Simulation summary

Within RPBE, the (110) surface of Li4NH [I41/a] (6.8 Å film) is found to have a surface energy per unit area of 0.81 J/m².
A (110) slab of galena (PbS) [Fm-3m, #225] (14.6 Å film) was studied in DFT-PBEsol, where its surface energy per unit area equals 0.50 J/m².
Within r2SCAN+D3(BJ)-ATM, a (100) slab of Li2VAlO4 [Pmmn, #59] (10.1 Å film) (remark: doubtful: it includes the strain energy of another functional's geometry) is found to have a surface energy per unit area of 0.91 J/m².
Within DFT (LDA), a (110) slab of TiRuNiAl [P4mm, #99] (6.4 Å film) (remark: doubtful: it includes the strain energy of another functional's geometry) is found to have a surface energy per unit area of 2.24 J/m².